DFT results

r²SCAN run on interstitial H in amorphous In-Hf oxide (In:Hf = 5:1), mean over sites (remark: a learned potential made the glass; probably too shallow; leaves out levels buried in the valence band, so may be too shallow) finished: occupied Kohn–Sham level of H with respect to the conduction-band bottom at charge -1 = -1.24 eV